| Crystal | Space group | System | Theory | Remark | Result |
|---|---|---|---|---|---|
| OH-terminated m-ZrO2(-111) (4.5 bridging OH nm⁻²) | - | Cl atom (bonded to Si) of intact adsorbed SiHCl3, coverage 0.75 per nm² | PBEsol ΔSCF on r2SCAN+rVV10 geometries | not checked against measurements; at best metastable, as a reacted form is lower; a bond of the surface opens | Cl 2p3/2 BE shift (reference: Cl attached to Si in SiHCl3 vapor) -3.40 eV |
| gaseous NbF4(NHtBu)⁻ | - | doublet, anion of: (tert-butylamido)tetrafluoroniobium | ωB97X-D3(BJ) | - | shortest distance from the central niobium atom to a ligand fluorine atom 1.917 Å; max. central atom-ligand distance d(Nb-F) 2.003 Å; distance between the niobium and nitrogen atoms 1.976 Å; smallest ∠(F–Nb–F) 89 degrees; ∠(F–Nb–F)_max 178 degrees; narrowest F–Nb–N angle 86 degrees |
| zincblende ZnO with 8.33% In and 4.17% charge-compensating vacancies on the cation sublattice | - | stress-free, one quasi-random Zn42In4O48 cell | r2SCAN | not checked against measurements | cell length a 4.569 Å |
| OH-covered a-InGaZnO4 with 6.9 OH nm⁻² | - | reaction O-MoF5* + H2O → O-MoF4(OH)* + HF (co-reactant's ligand exchange; following O-H* + MoF6 → O-MoF5* + HF; the grafted Mo is bonded to one O and one OH of the surface), 1.16 nm² cell | transition-state theory on RPBE//r2SCAN+rVV10 | r2SCAN+rVV10 missed its lab check on barriers; a higher saddle may lie on the way; one patch of a glass that a learned potential made; the products lie above the transition state; the saddle may be that of another motion | log10 of the reaction rate per free site in s⁻¹ from the gas at 1 Torr and 200 °C 5.0; log10 of the reaction rate per free site in s⁻¹ from the gas at 1 Torr and 300 °C 4.6; log10 of the reaction rate per free site in s⁻¹ from the gas at 1 Torr and 400 °C 4.3 |
| a-In–Ga–Zn–O with cation ratio In:Ga:Zn = 1:4:1 | - | Ga atom (bonded to 5 O; 3.58 Å from the defect) at an O vacancy (charge +2; the missing O was bonded to 2 In and 1 Ga; nearest metals In at 2.3 Å, Ga at 2.7 Å, In at 2.8 Å, Ga at 3.1 Å and Ga at 3.3 Å) | HSE06 on r2SCAN geometries | such values missed their lab check; a learned potential made the glass; the sign means little, as η is near 1 | ⁷¹Ga quadrupole coupling constant (C_Q) 15.1 MHz |
| otherwise bare InP(110) | - | reaction CH3* → CH2* + H* (decomposition of an adsorbed fragment; the group's H moves to a surface P atom that is three or more bonds from its site, and its C atom bonds to a surface In atom that is two bonds from its site) at two bonded surface atoms (In-CH3 and P-H), 1.47 nm² cell | r2SCAN+rVV10 | - | d(H–P) at the TS (bond formed) 1.62 Å; d(C–In) at the TS (bond formed) 2.68 Å; d(C–H) at the TS (bond cleaved) 1.68 Å; lower bound on the imaginary mode frequency at the first-order saddle point 1012 1/cm |
| a-SiO2 with free OH (reconstructed) + 2.8 HCl nm⁻² | - | recoil ejection of H from the surface, kick along the outward normal to the H atom and not to its ligands, which has 1 H-Cl bond to the surface or its ligands and lies 0.90 Å below the highest atom, 1.45 nm² cell at 0 K, one trajectory after a recoil of 4.935 eV | r2SCAN molecular dynamics | a learned potential made the glass | polar angle of the outgoing velocity as the H comes free 37 degrees; kinetic energy of H parallel to the surface at the moment of escape 0.09 eV; total kinetic energy of the slab atoms at the moment the H comes clear 0.12 eV; maximum substrate atom displacement at the moment of H escape 0.11 Å |
| a-GaZnO (Ga:Zn = 1:5) | - | O atom (bonded to 4 Zn; 3.12 Å from the defect) at an O vacancy holding two H (charge 0; as two H on metals; the missing O was bonded to 4 Zn; nearest metals Zn at 2.0 Å, Zn at 2.1 Å, Zn at 2.4 Å, Zn at 2.8 Å and Zn at 2.9 Å) | r2SCAN | such values missed their lab check; a learned potential made the glass; includes a lasting rearrangement of the glass | C_Q(¹⁷O) -2.53 MHz; EFG tensor asymmetry 0.51 |
| substrate-free Hf0.5Zr0.5O2 film 5 cation layers thick, cut parallel to the (211) plane of the antipolar Pbca crystal | - | indexed on a 10.0 × 5.2 × 5.1 Å cell, Hf and Zr in alternate planes, with 3 HF taken up on each face per 90 Å² cell | r2SCAN+rVV10 | not checked against measurements; sensitive to the arrangement of H | mean bond length of F bound to 1 cation (at the face with the lower vacuum level) 2.01 Å; mean Bader charge of F bound to 1 cation (at the face with the lower vacuum level) -0.76 e; average metal–fluorine bond distance for F bonded to 2 cations on the side with the lower vacuum level 2.19 Å; mean Bader (AIM) charge per F atom bonded to 2 cations at the face whose vacuum level lies lower -0.78 e; average metal–oxygen bond distance for O bonded to 3 cations on the side with the lower vacuum level 2.14 Å; mean Bader (AIM) charge per O atom bonded to 3 cations at the face whose vacuum level lies lower -1.31 e |
| an O vacancy with added S near the interface of SiO2 on Si(001) (model 2) | - | 0.8 Å into the Si from interface 1 | HISS | one site in one model; shallow levels aren't counted | stable charge state throughout the Si band gap 0.00 e |
| a-InGaO (In:Ga = 1:1) | - | O atom (bonded to 3 In and 1 Ga; 3.48 Å from the defect) at interstitial H (charge -1; as a hydroxyl; nearest metals In at 2.5 Å, In at 2.5 Å, In at 2.6 Å, In at 2.8 Å and Ga at 3.0 Å) | r2SCAN | such values missed their lab check; a learned potential made the glass; metals trap two of the electrons, and in HSE06 such forms are almost never as stable as charge +1; includes a lasting rearrangement of the glass | C_Q(¹⁷O) 1.83 MHz; EFG tensor asymmetry 0.67 |
| Sb diffusion along the (11-22)[1-100] symmetric tilt grain boundary in hcp Ru | - | - | PBEsol | the same calculation in r2SCAN missed its lab check | ΔE_seg (reference: most stable solute site in bulk Ru, negative = segregation favored) -0.56 eV |
| the aqueous oxidation of the Ge-Si bond of GeH2(SiH3)-SiH3 (a cluster model of SiGe) by HO2⁻ | - | 4 further explicit waters, etchant at 1 mol/L, multistep oxidation | PBE0-D3(BJ)/SMD//B3LYP-D4 | this method missed its lab check; ωB97M-V's barriers for Ge and SiGe are far above those from measured etch rates | ΔG‡ at 25 °C (maximum rise in G from the reactants or any prior minimum) 50.8 kJ/mol; lg(k/s⁻¹) per bond from Eyring theory at 25 °C and c(etchant) = 1 mol/L 3.9 |
| hexagonal La2O3 | - | cobalt atom occupying a lanthanum lattice site (Co(La)), charge +3, spin 5/2, about Cs symmetry, nucleus: Co with 4 O at 1.79 to 1.83 Å, part of the defect and with the most spin | PBEsol on HSE06 geometries | transition-metal guests' couplings missed their lab check; a lower, rearranged state exists; not a gapped ground state in this method; the orbital term is left out, and may be large | isotropic hyperfine coupling constant of ⁵⁹Co -91.1 MHz; b(⁵⁹Co) (defined by A∥ = a + 2b) -1.97 MHz |
| bixbyite In2O3 | Ia-3 | Ag on In's site, on the In site with 6 O neighbours at a mean 2.19 Å, net spin 1 μB at charge +1 and 0 μB at charge 0, in a metastable form at charge +1 | DD-r2SCAN | such values missed their lab check | emission bandwidth at 0 K for electron capture by a center of charge +1 0.47 eV |
| Nd-doped, O-deficient tetragonal HfO2 (P42/nmc) with Nd on 6.25% of cation sites and compensating vacancies on 1.56% of O sites | - | clamped to the polar phase's (111) plane at -2% biaxial strain, in its own lowest orientation, one quasi-random Hf30Nd2O63 cell | HSE06 on r2SCAN+rVV10 geometries | not checked against measurements; the tetragonal cell is distorted, and is tetragonal only on average; 4f levels left out | E_HOMO − E_HOMO(polar Pca2_1 film), anion-aligned 0.01 eV; E_CBM − E_CBM(polar Pca21 film), aligned at the anions 0.58 eV |
| bare monoclinic HfO2(-111) | - | N atom (bonded to 2 C and Ta, and to Hf of the surface; one of 2 alike) of intact adsorbed Ta(NMe2)5, coverage 0.76 per nm² | r2SCAN+rVV10 | partly dissociated, with a bond stretched by over 18% | min. N-C bond distance 1.48 Å; largest bond length d(N–C) 1.49 Å; bond distance R(N–Ta) 2.46 Å; N(adsorbate)-Hf(surface) bond distance 2.32 Å; height above the topmost non-hydrogen atom of the adsorbate-free surface 1.3 Å |
| Si | P63/mmc, No. 194 | hexagonal-diamond structure, in tension along [0001], other stresses relaxed | PBEsol | - | true axial stress σt under 1% tensile strain 1.96 GPa; true axial stress σt under 2.5% tensile strain 4.77 GPa; true axial stress σt under 5% tensile strain 9.08 GPa; true axial stress σt under 7.5% tensile strain 12.9 GPa; true axial stress σt under 10% tensile strain 16.0 GPa; true axial stress σt under 12.5% tensile strain 18.4 GPa |
| Tl-doped Si3Ge (P-4m2, 6.25% of Ge sites substituted, 7.5×10²⁰ cm⁻³) | - | ordered alloy, periodic array of neutral dopants, at the undoped r2SCAN lattice | r2SCAN | not checked against measurements | mean Δa/a0 (free cell) 0.264 %; c-axis lattice strain upon cell relaxation 0.438 %; lattice strain perpendicular to the c axis upon cell relaxation 0.178 %; linear lattice strain per unit dopant concentration 3.51 Å3; calculated bandgap shift caused solely by the dopants' lattice strain 0.005 eV |
| near-interface C_O plus H in an a-HfO2/a-In3GaZn2O8 stack | - | 2.5 Å into the amorphous In3GaZn2O8 from interface 1 | r2SCAN | one site in one model; one charge is only metastable; the glass itself may hold the carrier; includes a wider rearrangement of the stack; the same calculation in HSE06 missed its lab check | +2/+1 CTL referenced to the VBM of amorphous In3GaZn2O8 1.54 eV; +1/0 CTL referenced to the VBM of amorphous In3GaZn2O8 1.81 eV |
| a-InGaO (In:Ga = 1:2) | - | Ga atom (bonded to 4 O; 2.98 Å from the defect) at interstitial H (charge -1; as H on metal; nearest metals In at 1.7 Å, In at 2.3 Å, Ga at 3.0 Å, In at 3.1 Å and Ga at 3.1 Å) | HSE06 on r2SCAN geometries | such values missed their lab check; a learned potential made the glass; usually not the lowest form at this charge | ⁷¹Ga quadrupole coupling constant (C_Q) -24.0 MHz |
| Cl loss from SiCl4* to give SiCl3* and Cl* on the Si-terminated (111) facet of NiSi2 already carrying 15.6 Ni adatoms per nm² | - | 1.15 nm² cell | harmonic transition-state theory on r2SCAN+rVV10//rev-vdW-DF2 | the same calculation in rev-vdW-DF2 missed its lab check on clean surfaces' barriers; DFT didn't follow the whole path | log10 of the forward rate coefficient in s⁻¹ at 200 °C 7.8; log10 of the forward rate coefficient in s⁻¹ at 300 °C 8.7; log10 of the forward rate coefficient in s⁻¹ at 400 °C 9.3; log10 of the site-normalized backward rate constant in s⁻¹ at unit coverages, 300 °C -0.2; log10 of the reaction probability per gas-surface collision at 300 °C 0.0 |
| zinc-blende GaP | F-43m | N on P's site next to interstitial H, charge 0, spin 1/2, about C3v symmetry, nucleus: Ga with 1 H at 2.12 Å and 3 P at 2.33 Å, with the most spin | PBEsol on HSE06 geometries | the isotropic part lacks core polarization | A_iso(⁶⁹Ga) 846 MHz; ⁶⁹Ga anisotropic hyperfine parameter b (A∥ = a + 2b) 94.0 MHz |
| aqueous oxidation of the Si-Si bond of SiF3-SiH2BH3⁻ (a cluster model of boron-doped silicon) by HO2⁻ | - | 3 further explicit waters, etchant at 1 mol/L, multistep oxidation | DLPNO-CCSD(T)/CBS//B3LYP-D4 plus ωB97M-V/SMD solvation | this method missed its lab check; the change with temperature is unreliable; continuum solvation is poor at so high a charge | lg(k/s⁻¹) per bond from Eyring theory at 80 °C and c(etchant) = 1 mol/L 7.3 |
| a-InGaO (In:Ga = 3:1) | - | O atom (bonded to 2 In and 1 Ga at 1.85 to 2.14 Å), defect-free, quenched sample 5 | r2SCAN | such values missed their lab check; a learned potential made the glass | C_Q(¹⁷O) 5.57 MHz; EFG tensor asymmetry 0.53 |
| alpha-GaN | - | sulfur atom occupying a nitrogen lattice site neighboring a manganese atom occupying a gallium lattice site (S(N)–Mn(Ga)), charge 0, spin 5/2, about Cs symmetry, nucleus: Ga with 4 N at 1.91 to 1.97 Å, 3.3 Å from the atom with the most spin | HSE06 | - | ⁶⁹Ga quadrupole coupling constant -13.0 MHz; asymmetry parameter of the electric-field-gradient (EFG) tensor 0.19; integrated spin magnetization in the atom's Voronoi volume 0.008 electrons; l = 0 projected spin population in the atom's PAW sphere 0.002 electrons; Np↑ − Np↓ in the atom's PAW sphere 0.004 electrons; d-orbital spin population in the atom's PAW sphere 0.002 electrons |
| bare β-Ga2O3(010) | - | O atom (in C4H10AlO; bonded to C and Al, and to Ga of the surface) of reacted AlMe2(OiPr) (split into C4H10AlO (on Ga and O) and CH3 (on Ga)), coverage 0.73 per nm² | r2SCAN+rVV10 | the surface is metastable, as it has a lower form; other products may be lower | bond distance R(O–C) 1.45 Å; bond distance R(O–Al) 1.99 Å; O(adsorbate)-Ga(surface) bond distance 1.87 Å; height above the topmost non-hydrogen atom of the adsorbate-free surface 1.6 Å |
| bare Mo(110) | - | band of the twist of CH2 bonded to two Mo and N (one mode per cell) at the reacting site after the step NMe2* → MeN=CH2* + H* (earlier: NMe2 is adsorbed alone), 1.1 nm² cell | r2SCAN+rVV10 | not checked against measurements; the product may have lower forms | out-of-plane IR intensity per cell 3.1 km/mol |
| a-In–Ga–Zn–O with cation ratio In:Ga:Zn = 2:3:1 | - | 12 non-hydroxyl O atoms (those within 4 Å of the defect) at interstitial H (charge +1; as a hydroxyl; nearest metals Ga at 2.4 Å, Ga at 2.5 Å, Ga at 3.2 Å, Ga at 3.2 Å and In at 3.5 Å) | r2SCAN | not checked against measurements; a learned potential made the glass; includes a lasting rearrangement of the glass; without the cell's charged background, about 0.2 eV higher per unit of positive charge | mean O 1s ΔBE (initial state, same atoms, defective minus defect-free) 0.12 eV |
| reaction Ir(MeCp)(cod)* → Ir(MeCp)* + cod* on Ir(111) precovered with 5.0 O per nm² | - | 1.61 nm² cell, cod: 1,5-cyclooctadiene | rev-vdW-DF2 | this method missed its lab check on clean surfaces' barriers; the barrier may be too high, as the path starts above the reactants' lowest state; DFT didn't follow the whole path; the clean surface's value is doubtful | transition-state destabilization relative to the clean surface, both energies referenced to the gas (positive = less stable) 0.38 eV |
| gaseous CoCp(NCMe) | - | name: (acetonitrile)(cyclopentadienyl)cobalt | ωB97M-V//ωB97X-D3(BJ) | a ground state's spin is unsure | ground-state multiplicity 3 |
| CH3C(CH)N adsorbed on Al/Cu-terminated θ-CuAl2(101) | - | - | RPBE//rev-vdW-DF2 | the same calculation in rev-vdW-DF2 missed its lab check; the surface itself rearranges | energy of formation from CH4(g), NH3(g) and H2(g) 4.00 eV |